{"formula": "AlF3 adsorbate on a hydroxylated α-Al2O3(0001) surface with a bridging OH coverage of 15.3 per nm²", "case": "associative (non-dissociative) adsorption at 0.73 nm⁻²", "xc": "r2SCAN+rVV10", "net Bader charge on the adsorbate [e]": -0.04, "vacuum level shift on adsorption [eV]": 0.96}